First-principles data

According to r²SCAN+rVV10, a single Pb adatom on Cu(110) (remark: this method missed its lab check on metal adatoms) has an E_ad, free-atom reference (negative for exothermic adsorption) of -3.993 eV. According to ωB97M-V/SMD//B3LYP-D4, the fifth transition state in the aqueous cleavage of the Si-N bond of Si(NH2)F2-N(SiH3)2 (a cluster model of silicon nitride) by H2F3⁻ (3 further explicit waters, etchant at 1 mol/L, associative path; at this point: Si-N breaks) has a Wiberg bond order between the central Si and the leaving N of 0.04, an intrinsic atomic orbital (IAO) charge on the Si center of 2.04 e and an IAO atomic charge on the departing N atom of -1.20 e. According to LAK on r²SCAN geometries, a Zn atom (bonded to 4 O at 1.89 to 2.14 Å) in a-InGaZnO (In:Ga:Zn = 5:1:6) (defect-free quenched configuration #6) (remark: such values missed their lab check; a learned potential made the glass) has a ⁶⁷Zn NMR quadrupolar coupling parameter C_Q of -27.2 MHz. According to r²SCAN ΔSCF on r²SCAN+rVV10 geometries, an O atom (bonded to H and C, and to Si of the surface) of intact adsorbed MeOH on clean Si(111)(2×2), adatom–rest-atom model (adsorbed at an areal density of 0.65/nm²) (remark: the real surface's full reconstruction is left out; less sure, as electrons probably drifted into a level that the hole pulls down) has an O 1s core-level binding energy (CLBE, from the surface's pre-adsorption vacuum level, aligned to one measured peak) of 539.91 eV. At the DD-PBE0 on HSE06 geometries level, Mg on Ga's site next to Mn on Ga's site in wurtzite GaN (space group P63mc) (charge 0, spin 3/2, about Cs symmetry, nucleus: Mg with 4 N at 2.02 to 2.12 Å, part of the defect, 3.18 Å from the atom with the most spin) shows a ²⁵Mg NQCC of 7.09 MHz and a net spin within the atom's Voronoi cell of 0.004 electrons. According to LAK on r²SCAN geometries, InAlP2 (P-4m2) with Be on 12.5% of the Al sites (1.4×10²¹ cm⁻³) (ordered alloy, periodic array of neutral dopants, at the undoped r2SCAN lattice, no spin-orbit coupling) (remark: not checked against measurements) has a ΔE_V on doping (host-core aligned) of 0.139 eV, a fraction of spectral weight preserved at the valence band edge of 99 %, a projection of the VBM state onto Be of 0.9 %, a CBM energy of the doped crystal relative to the pristine CBM, after alignment at the host cores of 0.127 eV, a fraction of spectral weight preserved at the conduction band edge of 100 % and a percentage contribution of beryllium to the conduction band minimum (CBM) of 1.3 %. At the r2SCAN level, an O atom (bonded to 3 Ga; 2.25 Å from the defect) at interstitial H (charge -1; as a hydroxyl; nearest metals Ga at 2.4 Å, Zn at 2.5 Å, Zn at 2.7 Å, Ga at 3.2 Å and Ga at 3.2 Å) in non-crystalline Ga-Zn oxide of metal composition Ga:Zn = 2:1 (remark: not checked against measurements; a learned potential made the glass; metals trap two of the electrons; without the cell's charged background, about 0.2 eV higher per unit of positive charge; with the core hole its sign may differ) shows a ΔE_B(O 1s, initial state) with respect to the pristine-film O average of 0.29 eV and a defect-induced initial-state shift in the O 1s binding energy of the same atom of 0.06 eV. According to RPBE//rev-vdW-DF2, the reaction CH3OH* → CH3* + OH* on Ru(0001) precovered with 3.1 Me-amd per nm² (1.59 nm² cell, Me-amd: N,N'-dimethylacetamidinate) (remark: the barrier may be too low, as DFT didn't follow the whole path; the reactant is unbound in this method, so this means little) has an activation barrier relative to the adsorbed reactant of 2.20 eV. At the rev-vdW-DF2//r²SCAN+rVV10 level, the etch step (*N)SiF3 + HF(g) + NH3(g) → *NH + NH3(g) + SiF4(g) (HF breaking the last Si-N back bond, with NH3 as the proton's relay; once the site has reacted with 2 HF) on a-Si3N4 with 4.3 NH2/nm² and 4.3 NH/nm² (initial coordination shell of the reacting Si: 3 F at 1.57, 1.58 and 1.59 Å plus 1 N at 1.68 Å, scissile bond 1.68 Å, supercell area 1.16 nm²) (remark: not checked against measurements; one patch of a glass that a learned potential made; one site of one small amorphous model; the reference surface relaxed to a lower form; the surface is metastable, as it has a lower form) shows a combined adsorption energy E_ads of both molecules in the pre-reaction complex (negative if favourable) of -1.52 eV. At the LDA level, a bilayer of H-MoSTe (Te-Mo-S from the bottom) on H-MoSTe (S-Mo-Te from the bottom) sliding from AbA BaB to AbA CbC stacking (registry given bottom first, anions in caps) (remark: not checked against measurements) shows a lattice constant (fixed at the monolayer value) of 3.292 angstrom, an interlayer sliding barrier starting from the AbA BaB configuration of 64.81 meV per unit cell, an area-normalized sliding barrier from the AbA BaB state of 6.906 meV Å⁻², an activation barrier E_a along the sliding path from AbA CbC stacking of 0.09 meV per unit cell and an ideal interlayer shear strength for sliding from AbA BaB stacking of 1227 MPa. According to ωB97X-D3(BJ), the gas-phase ligand exchange Mo((CH3)3CN)2(N(CH3)2)2 + AlH3 → MoH((CH3)3CN)2(N(CH3)2) + AlH2(N(CH3)2) has a Mo-H bond length in the first product (bond formed by the reaction) of 1.72 angstrom, a MBO(Mo–H) for the new bond in the first product of 0.90, a Hirshfeld charge of Mo in the first product of 0.65 e, an interatomic distance R(Al-N) of the newly created bond in the second product of 1.77 angstrom, a MBO of the newly formed Al–N bond in product 2 of 1.20 and an Al Hirshfeld charge (product 2) of 0.49 e. According to ωB97M-V//ωB97X-D3(BJ), gaseous Pt(OH)(hfac) (name: (hexafluoroacetylacetonato)(hydroxo)platinum) has a Pt 5d weight in the hole orbital created by vertical ionization of 48 %, an O 2p weight in the hole orbital created by vertical ionization of 41 %, a Pt 6s weight in the hole orbital created by vertical ionization of 6 % and an RMS radius of the orbital vacated by vertical ionization of 1.5 angstrom. At the r²SCAN+rVV10 level, the reaction AsH3(g) + H* → AsH2* + H2(g) (exchange with a surface group; the two bonds swap partners) at a surface Sn atom next to Ge on H-covered Ge(001)-2×1 (2.56 nm² cell) (remark: not checked against measurements) shows an adsorption energy before reaction, E(adsorbed) − E(separated) of -0.20 eV, an E(separated products) − E(separated reactants) of -0.67 eV, a reaction energy from separated reactants to adsorbed products, before desorption of -0.71 eV and an E_des of the gaseous product of 0.04 eV. At the r²SCAN on HSE06 geometries level, the N-Al pair (NO–AlMg) in rock-salt MgO (charge +1, spin 1/2, about C2v symmetry, nucleus: O with 6 Mg at 2.10 to 2.14 Å, 2.93 Å from the atom with the most spin, mean of 2 alike) shows an oxygen-17 quadrupole coupling constant (QCC) of -0.90 MHz and a net spin within the atom's Voronoi cell of 0.050 electrons. At the r²SCAN ΔSCF on r²SCAN+rVV10 geometries level, a C atom (bonded to 2 H, N and C; C-N 1.47 Å, C-C 1.52 Å; one of 3 alike) of intact adsorbed Zr(NEtMe)4 on Ir(111) (clean surface) (adsorbed at an areal density of 0.63/nm²) (remark: not checked against measurements) shows a core-level C 1s binding-energy shift (relative to C bonded to 2 H, N and C in gaseous Zr(NEtMe)4, after adding the adsorbate-free surface's work function) of -0.58 eV, an initial-state part of the C 1s shift (relative to C bonded to 2 H, N and C in gaseous Zr(NEtMe)4, after adding the adsorbate-free surface's work function) of 1.84 eV and a final-state (screening) part of the C 1s shift (relative to C bonded to 2 H, N and C in gaseous Zr(NEtMe)4, after adding the adsorbate-free surface's work function) of -2.42 eV. At the rev-vdW-DF2 level, subsurface interstitial F under the Rh(110) surface (1.6 F atoms/nm², most stable site up to 2.15 Å deep) (remark: a host atom moved far off its site) shows a frequency ν of the softest of the three localized F modes with the host held fixed of 130 1/cm, a middle of the three vibrational frequencies of F (host atoms fixed) of 163 1/cm and a F vibrational frequency (highest of three modes, frozen lattice) of 401 1/cm. At the DD-PBE0 on HSE06 geometries level, the Si-Ge pair (SiAl–GeAl) in wurtzite AlN (space group No. 186) (charge -1, spin 1/2, about Cs symmetry, nucleus: Ge with 2 N at 2.03 Å, part of the defect and with the most spin) (remark: this charge is never the stable one; the isotropic part lacks core polarization) shows an isotropic component of the germanium-73 hyperfine tensor of 36.6 MHz and a ⁷³Ge axial hyperfine parameter b (defined by A∥ = a + 2b) of -27.8 MHz. According to r²SCAN on r²SCAN+rVV10 geometries, intact adsorbed BuOH on hydroxyl-terminated α-Al2O3(0001) at a bridging OH coverage of 15.3 nm⁻² (adsorbed at an areal density of 0.73/nm²) has a vacuum-level shift upon adsorption (vs. the adsorbate-free surface) of -0.01 eV. According to LAK on r²SCAN geometries, an O atom (bonded to 1 Ga and 3 Zn; to 1 Ga and 2 Zn without the defect; 2.63 Å from the defect) at an O vacancy holding one H (charge -1; as H on metal; the missing O was bonded to 1 In, 1 Ga and 1 Zn; nearest metals Zn at 2.2 Å, Ga at 2.2 Å, In at 2.5 Å, Ga at 2.8 Å and Zn at 3.1 Å) in amorphous In-Ga-Zn oxide (In:Ga:Zn = 1:4:1) (remark: such values missed their lab check; a learned potential made the glass; it may ionize in a larger cell; metals trap two of the electrons, and in HSE06 such forms are almost never as stable as charge +1) has a C_Q(¹⁷O) of -2.16 MHz. At the r2SCAN level, an In atom (with a share of the trapped electrons; neighbours O at 2.10, 2.17 and 2.24 Å; nearest metal In at 2.78 Å; 3.39 Å from the defect) at an O vacancy holding one H (charge -1; as H on metal; the missing O was bonded to 3 In; nearest metals In at 1.9 Å, In at 2.0 Å, In at 3.4 Å, In at 3.5 Å and Zn at 3.5 Å) in non-crystalline In-Zn oxide of metal composition In:Zn = 5:1 (remark: such values missed their lab check, which had only other elements; a learned potential made the glass; it may ionize in a larger cell; metals trap two of the electrons, and in HSE06 such forms are almost never as stable as charge +1; the sign means little, as η is near 1) shows a ¹¹⁵In quadrupole coupling C_Q (eQV_zz/h) of -416 MHz and a quadrupole asymmetry parameter η of 0.98. According to HSEsol, the Sn-Mg pair (SnGa–MgGa) in β-Ga2O3 (space group No. 12) (most stable configuration of each charge state) (remark: not checked against measurements) has a relaxation volume ΔV_rel of the 0 charge state of 8.6 Å3, a strain derivative of the formation energy in charge state 0 under tensile biaxial strain in the (001) plane of -142 meV/% and a formation energy change per unit tensile strain under [100] uniaxial stress, defect charge 0 of -32 meV/%. At the r2SCAN level, a Zn atom (bonded to 4 O; 2.54 Å from the defect) at an O vacancy with one H 3.6 Å away (charge -1; as H on metal; the missing O was bonded to 2 In, 1 Ga and 1 Zn; the metals nearest to the vacant site are Zn at 1.8 Å, In at 1.8 Å, Zn at 2.5 Å, In at 2.7 Å and In at 3.5 Å) in a-InGaZnO (In:Ga:Zn = 4:1:1) (remark: not checked against measurements; a learned potential made the glass; it may ionize in a larger cell; metals trap two of the electrons, and in HSE06 such forms are almost never as stable as charge +1; without the cell's charged background, about 0.2 eV higher per unit of positive charge; with the core hole its sign may differ) shows a ΔE_B(Zn 1s, initial state) with respect to the pristine-film Zn average of 0.59 eV and a defect-induced initial-state shift in the Zn 1s binding energy of the same atom of 0.42 eV. According to r2SCAN, Ta migration by the vacancy mechanism in IrAl (space group Pm-3m) (on Ir's site, paired with a vacancy of Ir) has a Bader charge on Ta in the most stable configuration of -0.24 e, a Ta magnetic moment in the lowest-energy configuration of 1.33 Bohr magnetons, a defect-induced volume change upon relaxation, lowest-energy state of 0.5 Å3, a closest Ta-Al contact in the lowest-energy structure of 2.65 angstrom and a closest Ta-Ir contact in the lowest-energy structure of 2.97 angstrom. At the RPBE//r²SCAN+rVV10 level, the reaction Al(acac)2* + F* + Hacac(g) → Al(acac)3* + HF(g) at a top Al atom (originally bonded to 6 F) on α-AlF3(01-12), six-coordinated site (1.92 nm² supercell) (remark: not checked against measurements; a state may be metastable; crowded by its periodic images) shows a reaction energy of the ligand's uptake of 1.19 eV. According to r2SCAN, an In atom (with a share of the trapped electrons; neighbours O at 2.09, 2.13, 2.30 and 2.39 Å; nearest metal Zn at 2.49 Å; 4.04 Å from the defect) at interstitial H (charge -1; as a hydroxyl; nearest metals In at 2.3 Å, In at 2.5 Å, Zn at 2.5 Å, Zn at 2.6 Å and Zn at 2.7 Å) in amorphous In-Ga-Zn oxide (In:Ga:Zn = 2:1:3) (remark: not checked against measurements; a learned potential made the glass; metals trap two of the electrons, and in HSE06 such forms are almost never as stable as charge +1; without the cell's charged background, about 0.2 eV higher per unit of positive charge; with the core hole its sign may differ) has a ΔE_B(In 1s, initial state) with respect to the pristine-film In average of -0.17 eV and a defect-induced initial-state shift in the In 1s binding energy of the same atom of -0.49 eV. At the r²SCAN+rVV10 level, interstitial C in BiSbTe3 (space group P2/m) (an ordered alloy) (remark: this charge state isn't settled) shows a minimum C–Te interatomic distance in charge state +3 of 2.08 angstrom and a minimum C–Te interatomic distance in charge state -2 of 2.11 angstrom. At the r2SCAN level, single-layer NbOI2 with the NbOI2 structure (+4% equibiaxial strain, relaxation seeded with a polar structure) (remark: not checked against measurements) shows a lattice parameter along the M–O–M chain direction of 4.072 angstrom, a repeat distance along the halogen-bridged axis of 7.852 angstrom, a vertical distance between the topmost and bottommost atoms of 4.49 angstrom, a metal–metal dimerization (long minus short M–M distance across the halogen bridges) of 1.306 angstrom, an in-plane electric polarisation (P_2D) of 210 pC/m and a cation effective charge over the full polar displacement of 8.0 e. At the harmonic transition-state theory on r²SCAN+rVV10//rev-vdW-DF2 level, HCOOH* → HCOO* + H* on ethylbenzene-precovered Mo(321) (1.2 molecules/nm²) (1.67 nm² cell, PhEt: ethylbenzene) (remark: the same calculation in rev-vdW-DF2 missed its lab check on clean surfaces' barriers; any barrier to entering the layer is left out) shows a log10 of the unblocked reaction probability per gas-surface encounter at 300 °C (no blocking by the layer) of 0.0. At the DD-r²SCAN level, the Ta-C pair (TaHf–CO) in monoclinic HfO2 (most stable configuration of each charge state) (remark: the supercell may bias an open shell's anisotropy; not checked against measurements) shows a minimum principal component of the elastic dipole tensor, charge state -2, Fermi level at the valence band maximum (positive for expansion) of 2.5 eV, a middle principal elastic dipole moment at charge -2, Fermi level at VBM (sign convention: positive expands the crystal) of 6.2 eV and a maximum eigenvalue of the elastic dipole tensor P_ij for q = -2 and E_F = E_VBM (positive = expansive) of 15.0 eV. At the PBEsol on r²SCAN geometries level, Zn substituting for Ru in amorphous Ru46W28N26 (average over sites) (remark: not checked against measurements; a learned potential made the glass; only 2 sites gave a value; sites were chosen for an easy hop of the host's atom) shows an impurity–vacancy binding energy with a neighboring V_Ru (positive values mean attraction) of 0.35 eV. At the r²SCAN-D4/SMD//B3LYP-D4 with no outer waters level, the aqueous equilibrium [As(C2O4)(OH)4]⁻ + C2H2O4 ⇌ [As(C2O4)2(OH)2]⁻ + 2 H2O (ligand, in any protonation state: oxalate) (remark: not checked against measurements, and ωB97M-V/SMD's mean absolute error on binding constants is 9.3 log units) shows a log K at 25 °C of 3.7. At the r²SCAN+rVV10 level, single Ca atom on freestanding pristine monolayer 1H-MoSe2 (as-landed position, N_sheet = 81 with PBC) (remark: the spin state depends on the k-mesh) shows an E_HOMO − E_vac (atom side) of -3.67 eV and an energy of the lowest unoccupied state referenced to the atom-side vacuum level of -3.59 eV.